DFT results

- In2TiO5 (Cmcm): r2SCAN volume per atom 13.3 Å3/atom
- Sc$_2$ZnAl$_3$ (P6$_3$/mmc, No. 194): PBEsol bulk modulus K 91 GPa